Simulation summary

amorphous HfO2 between TaN(001) electrodes with 4.8 more O per nm², Ta atom (bonded to 1 H at 1.88 Å, 1 O at 2.06 Å and 5 N at 2.11 to 2.40 Å; bonded to the added H; 0.4 Å outside the electrode's outer plane) at H on O's site (1.9 Å into the amorphous HfO2 from the electrode's outer plane) in a stack; r2SCAN ΔSCF (remark: atoms' shifts narrowly missed their lab check; one small model of the interface; the stack has a lower, rebuilt form; includes a wider rearrangement of the stack; atoms move off their sites); Ta 4f core-level shift (CLS) referenced to the same atom in the defect-free cell: -0.52 eV